DFT results

An ordered monolayer of the phosphonic acid C11H26NO3P (R-PO(OH)2 → RPO3H* + H*, R = 11-aminoundecyl, H* on a surface anion) on uncoated rutile-phase TiO2(110) (molecules packed at 3.49 per nm², 2 to a cell) was studied in rev-vdW-DF2 (remark: sensitive to the slab's thickness; protons moved, so the layer isn't quite the equation's product), where its number of tail bonds in the gauche conformation equals 0 per cell, its mean number of adsorbate–substrate bonds equals 1.5 per molecule and its average distance from the adsorbate's O to the surface Ti atoms it is bonded to equals 2.08 Å.

An ordered monolayer of the thiol C11H25NS (R-SH → RS* + H*, R = 11-aminoundecyl, H* on a surface anion) on bare rutile SnO2(110) (2.33 molecules per nm², 1 per cell) was studied in rev-vdW-DF2 (remark: sensitive to the slab's thickness), where its number of tail bonds in the gauche conformation equals 0 per cell, its mean number of adsorbate–substrate bonds equals 1 per molecule and its S–Sn adsorption bond length (S of the molecule, Sn of the surface) equals 2.50 Å.

Within rev-vdW-DF2, an ordered monolayer of the alcohol C8H18O (R-OH → RO* + ½ H2, R = octyl) on bare Al(111) (4.84 molecules per nm², 1 per cell) is found to have a number of tail bonds in the gauche conformation of 0 per cell, a mean number of adsorbate–substrate bonds of 3 per molecule and an average distance from the adsorbate's O to the surface Al atoms it is bonded to of 2.06 Å.

An ordered monolayer of the alcohol C10H5F17O (R-OH → RO* + H*, R = 1H,1H,2H,2H-perfluorodecyl, H* on a surface anion) on clean MgO(100) (molecules packed at 3.79 per nm², 2 to a cell) was studied in rev-vdW-DF2 (remark: protons moved, so the layer isn't quite the equation's product), where its number of tail bonds in the gauche conformation equals 1 per cell, its mean number of adsorbate–substrate bonds equals 1 per molecule and its average distance from the adsorbate's O to the surface Mg atoms it is bonded to equals 2.26 Å.

Within rev-vdW-DF2, an ordered monolayer of the alkyne C12H5F17 (R-C≡CH → RCC* + ½ H2, R = 1H,1H,2H,2H-perfluorodecyl) on pristine Ni(111) (molecules packed at 3.21 per nm², 1 to a cell) is found to have a number of tail bonds in the gauche conformation of 0 per cell, a mean number of adsorbate–substrate bonds of 6 per molecule and an average distance from the adsorbate's C to the surface Ni atoms it is bonded to of 1.98 Å.

Within rev-vdW-DF2, an ordered monolayer of the thiol C6H5F9S (R-SH → RS* + ½ H2, R = 1H,1H,2H,2H-perfluorohexyl) on pristine Ta(110) (molecules packed at 3.72 per nm², 2 to a cell) is found to have a number of tail bonds in the gauche conformation of 0 per cell, a mean number of adsorbate–substrate bonds of 4 per molecule and an average distance from the adsorbate's S to the surface Ta atoms it is bonded to of 2.58 Å.

An ordered monolayer of the amine C18H39N (R-NH2 → RNH2*, R = octadecyl) on clean AlN(10-10) (molecules packed at 4.32 per nm², 2 to a cell) was studied in rev-vdW-DF2 (remark: protons moved, so the layer isn't quite the equation's product), where its number of tail bonds in the gauche conformation equals 0 per cell, its mean number of adsorbate–substrate bonds equals 1 per molecule and its average distance from the adsorbate's N to the surface Al atoms it is bonded to equals 1.84 Å.

An ordered monolayer of the carboxylic acid C12H25NO2 (R-COOH → RCOO* + ½ H2, R = 11-aminoundecyl) on pristine Co(0001) (molecules packed at 5.44 per nm², 2 to a cell) was studied in rev-vdW-DF2, where its number of tail bonds in the gauche conformation equals 0 per cell, its mean number of adsorbate–substrate bonds equals 2 per molecule and its average distance from the adsorbate's O to the surface Co atoms it is bonded to equals 1.99 Å.

Within rev-vdW-DF2, an ordered monolayer of the phosphonic acid C18H39O3P (R-PO(OH)2 → RPO3H* + H*, R = octadecyl, H* on a surface anion) on bare β-Ga2O3(010) (4.37 molecules per nm², 3 per cell) (remark: protons moved, so the layer isn't quite the equation's product) is found to have a number of tail bonds in the gauche conformation of 0 per cell, a mean number of adsorbate–substrate bonds of 1.67 per molecule and an average distance from the adsorbate's O to the surface Ga atoms it is bonded to of 1.98 Å.

An ordered monolayer of the phosphonic acid C6H6F9O3P (R-PO(OH)2 → RPO3H* + H*, R = 1H,1H,2H,2H-perfluorohexyl, H* on a surface anion) on clean (001) surface of monoclinic WO3 (molecules packed at 3.69 per nm², 2 to a cell) was studied in rev-vdW-DF2 (remark: protons moved, so the layer isn't quite the equation's product), where its number of tail bonds in the gauche conformation equals 0 per cell, its mean number of adsorbate–substrate bonds equals 1 per molecule and its average distance from the adsorbate's O to the surface W atoms it is bonded to equals 2.16 Å.

An ordered monolayer of the carboxylic acid C13H26O2 (R-COOH → RCOO* + ½ H2, R = dodecyl) on bare WC(0001), ending in W (4.55 molecules per nm², 1 per cell) was studied in rev-vdW-DF2 (remark: a carboxylate has bent over, and binds through its carbon too), where its number of tail bonds in the gauche conformation equals 0 per cell, its mean number of adsorbate–substrate bonds equals 5 per molecule, its average distance from the adsorbate's O to the surface W atoms it is bonded to equals 2.01 Å and its average distance from the adsorbate's C to the surface W atoms it is bonded to equals 2.49 Å.

An ordered monolayer of the carboxylic acid C12H24O2 (R-COOH → RCOO* + ½ H2, R = undecyl) on bare RuAl(110) (5.32 molecules per nm², 2 per cell) was studied in rev-vdW-DF2 (remark: r2SCAN+rVV10's magnetism here may be an artefact), where its number of tail bonds in the gauche conformation equals 0 per cell, its mean number of adsorbate–substrate bonds equals 2 per molecule, its average distance from the adsorbate's O to the surface Al atoms it is bonded to equals 1.90 Å and its average distance from the adsorbate's O to the surface Ru atoms it is bonded to equals 2.15 Å.

An ordered monolayer of the amine C8H19N (R-NH2 → RNH2*, R = octyl) on pristine Nb(110) (molecules packed at 5.21 per nm², 2 to a cell) was studied in rev-vdW-DF2, where its number of tail bonds in the gauche conformation equals 0 per cell, its mean number of adsorbate–substrate bonds equals 1 per molecule and its average distance from the adsorbate's N to the surface Nb atoms it is bonded to equals 2.39 Å.

An ordered monolayer of the carboxylic acid C7H5F9O2 (R-COOH → RCOO* + H*, R = 1H,1H,2H,2H-perfluorohexyl, H* on a surface anion) on clean (-111) surface of monoclinic HfO2 (molecules packed at 3.44 per nm², 3 to a cell) was studied in rev-vdW-DF2, where its number of tail bonds in the gauche conformation equals 1 per cell, its mean number of adsorbate–substrate bonds equals 2 per molecule and its average distance from the adsorbate's O to the surface Hf atoms it is bonded to equals 2.22 Å.

Within rev-vdW-DF2, an ordered monolayer of the phosphonic acid C4H11O3P (R-PO(OH)2 → RPO3* + H2, R = butyl) on pristine Pt(111) (molecules packed at 5 per nm², 1 to a cell) is found to have a number of tail bonds in the gauche conformation of 0 per cell, a mean number of adsorbate–substrate bonds of 3 per molecule and an average distance from the adsorbate's O to the surface Pt atoms it is bonded to of 2.07 Å.

An ordered monolayer of the carboxylic acid C5H10O2 (R-COOH → RCOO* + ½ H2, R = butyl) on pristine Cu(110) (molecules packed at 3.72 per nm², 1 to a cell) was studied in rev-vdW-DF2, where its number of tail bonds in the gauche conformation equals 0 per cell, its mean number of adsorbate–substrate bonds equals 2 per molecule and its average distance from the adsorbate's O to the surface Cu atoms it is bonded to equals 1.94 Å.